First-principles data

r2SCAN+rVV10 run on β-Si3N4(0001) (NH2: 6.0 nm⁻², NH: 6.0 nm⁻²), etch step (*N)SiF3 + H(g) → *N• + SiHF3(g) (H• breaking the last Si-N back bond, from the Si side; once the site has reacted with 2 HF), simulation cell of 1.50 nm² (remark: the saddle covers only a later part of the step; charges from the smooth valence density) finished: transition-state Bader charge q of the reacting silicon atom = 3.13 e, transition-state Bader charge q of the reacting nitrogen atom = -1.69 e, transition-state Bader charge q of the reacting hydrogen atom = -0.66 e
r2SCAN meta-GGA run on In-Ga-Zn oxide (amorphous, 1:3:2 metal atomic ratio), Ga atom (with a share of the trapped electrons; neighbours O at 1.91, 1.91 and 1.98 Å; nearest metal In at 2.68 Å; 2.96 Å from the defect) at interstitial H (charge -1; as a hydroxyl; nearest metals Ga at 2.4 Å, Zn at 2.4 Å, In at 2.7 Å, Ga at 3.0 Å and Ga at 3.0 Å) (remark: not checked against measurements; a learned potential made the glass; metals trap two of the electrons, and in HSE06 such forms are almost never as stable as charge +1; without the cell's charged background, about 0.2 eV higher per unit of positive charge; with the core hole its sign may differ) finished: Ga 1s binding energy shift in the initial-state approximation, relative to the Ga mean in the pristine film = -0.16 eV, change in the atom's initial-state Ga 1s binding energy on introducing the defect = -0.27 eV